## interstitial O close to the a-Al2O3/(-201)-oriented β-Ga2O3 interface, 0.7 Å into the β-Ga2O3 from interface 1, bonded to 1 Al + 1 Ga + 1 O at charge +1, bonded to 3 Al at charge -2
HISS results
remark: one site in one model; the defect moves or rebonds away from this site; its depth differs with its charge; the same calculation in HSE06 missed its lab check
(0/-2) charge transition level above the VBM of β-Ga2O3: 3.81 eV

## V_O–NH complex near the a-SiO2/β-Ga2O3(-201) interface, 1.0 Å into β-Ga2O3 from interface 1
DFT (r2SCAN) results
remark: one site in one model; a metastable level in HSE06; the passivant doesn't stay bonded at the defect; the same calculation in HSE06 missed its lab check
(+1/0) charge transition level above the VBM of β-Ga2O3: 0.42 eV